DFT results

Calculations on an O vacancy with added 2 F near the interface of amorphous SiO2 on amorphous InGaZnO4 (model 2) (1.7 Å into the amorphous SiO2 from interface 1) with DFT (r2SCAN) (remark: one site in one model; includes a wider rearrangement of the stack; not checked against measurements) yield an E_bind(2 F) referenced to free atoms, positive for binding, at E_F = E_V of a-InGaZnO4 of 9.23 eV and an E_bind(2 F) referenced to free atoms, positive for binding, at E_F = midgap of a-InGaZnO4 of 10.74 eV.
Calculations on the surface reaction ZnCl2_ads → ZnCl_ads + Cl_ads on single-crystal Rh(111) with RPBE//rev-vdW-DF2 yield an activation energy from the adsorbed reactant of 0.25 eV and an E_TS − E(gas-phase reactant) of -0.48 eV.
Calculations on B on Si's site next to C on O's site in alpha-quartz SiO2 (P3221) (charge -1, spin 1, about C1 symmetry, nucleus: Si with 3 O at 1.63 to 1.64 Å and 1 C at 1.78 Å, 1.78 Å from the atom with the most spin) with DD-PBE0 on HSE06 geometries (remark: the isotropic part lacks core polarization) yield an isotropic part of the ²⁹Si hyperfine tensor of 32.7 MHz and an axial spin-dipolar term b of the ²⁹Si A-tensor (A∥ = a_iso + 2b) of 2.84 MHz.
Calculations on monoclinic (P21/c) Hf0.5Zr0.5O2 with Nb on 12.5% of the cation sites and N on 6.25% of the anion sites (stress-free, one quasi-random Hf14Zr14Nb4O60N4 cell) with r2SCAN+rVV10 (remark: not checked against measurements) yield a min(a_pc, b_pc, c_pc) of 5.094 angstrom, a pseudocubic lattice parameter b_pc, with a_pc ≤ b_pc ≤ c_pc of 5.181 angstrom and a longest pseudocubic lattice parameter of 5.279 angstrom.
With DD-PBE0, we obtain for substitutional F at the O site in amorphous InGaZnO4 quenched at 270 K/ps (O site coordinated by one Ga (1.87 Å), two Zn (2.03, 2.05 Å) and one In (2.26 Å) in the pristine host, Fermi level at CBM, relative to ½F2 and ½O2) (remark: a learned potential made the glass; not checked against measurements; one site in one model; includes a lasting rearrangement of the glass) a charged-state formation energy (q = +1) of -0.26 eV and a charged-state formation energy (q = -1) of -0.10 eV.
Calculations on the model's 8 Hf atoms bonded to seven O in the amorphous HfO2 in a stack of HfO2 on GaAs(110) with PBEsol on HSE06 geometries (remark: atoms' shifts narrowly missed their lab check; one small model of the interface; the frozen core made Hf's shifts 21% too large in test molecules) yield a mean initial-state Hf 4f binding energy shift relative to the average in the amorphous HfO2 interior of 0.08 eV, a minimum initial-state Hf 4f core-level shift relative to the mean line inside the amorphous HfO2 of -0.09 eV and a maximum initial-state Hf 4f binding energy minus the corresponding average inside the amorphous HfO2 of 0.31 eV.
Calculations on the (44-5)/(-2-27) asymmetric tilt interface between two fcc Cu grains in the Σ3 misorientation about [1-10] with r2SCAN + Landauer transport (remark: this method missed its lab check) yield an area-specific resistance of 0.120 fΩ m², an electron reflection coefficient R (mean), (44-5) side incidence of 11.2 %, an electron reflection coefficient R (mean), (-2-27) side incidence of 12.6 % and a G/A (Landauer) of 0.9908 ×10¹⁵ S/m².
With transition-state theory on HSE06-D3(BJ)//r2SCAN+rVV10, we obtain for the reaction Ru(tmm)(CO)3 → Ru(tmm)(CO)2* + CO (Ru(tmm)(CO)3 = tricarbonyl(trimethylenemethane)ruthenium) at a full inhibitor layer of bis(dimethylamino)dimethylsilane (bound by SiMe2(NMe2)2 + H* → SiC4H12N* + C2H7N; 1.4 per nm²), less one molecule per cell, on Cu2O(100) slab with 5.6 bridge-bonded OH per nm² (native Cu oxide model) (1.43 nm² periodic slab, gas held at 10 Pa) (remark: not checked against measurements; an unconfirmed saddle; with estimated vibrations) an Arrhenius activation energy E_a with the adsorbed state as initial state, T = 250 °C of 1.52 eV, a log10[k(250 °C)/s⁻¹] for the adsorbed precursor state reacting of -1.7, a lg(k_rev/s⁻¹), T = 250 °C of 6.7 and a log10 of the probability of reaction per gas-surface collision at 250 °C of -12.9.
With scalar-relativistic Hartree-Fock, we obtain for a pair of neutral Sr and Bi atoms in vacuum (lowest-energy state found, separate α and β spatial orbitals) (remark: unlike r2SCAN's) a N↑ − N↓ at 0.4 Å separation of 5 and a N↑ − N↓ at 0.45 Å separation of 7.
Calculations on the reaction N2* → 2 N* on Al-terminated θ-CuAl2(001) with rev-vdW-DF2 yield a TS bond distance of the cleaving N–N bond of 2.01 angstrom, an abs(ν_imag) at the TS, rigid slab of 359 1/cm, a net QTAIM charge on the adsorbate in the transition state of -3.25 e and a zero-point energy contribution to the forward activation barrier of -0.04 eV.
Calculations on Ir on the Al site in sapphire (Al2O3) (total spin moment of 3 μB in the +3 charge state and 2 μB in the +2 charge state) with HISS + one-dimensional multiphonon theory with HSE06 coupling (remark: the repulsion is overstated; such values missed their lab check badly, and real capture can be far faster) yield a hole trapping cross-section at 300 K, direct multiphonon mechanism, trap charge +2 before capture of 6.8e-23 cm².
With hybrid DFT (HSE06), we obtain for B in an interstitial position in Si2CN4 (Aea2, No. 41) (remark: a lower state may be missing; a further charge may be stable; this method missed its lab check) a highest thermodynamically stable charge state of 3 e.